First-principles data

crystal  space group  system  theory  remark  γ_surf [J/m2]
AgZn4  I4/m  (110) face, 13.0 Å thick  r²SCAN  -  1.07
N2Ti2WZr  Amm2  (010) face, 6.9 Å thick  LDA  doubtful: it includes the strain energy of another functional's geometry  2.62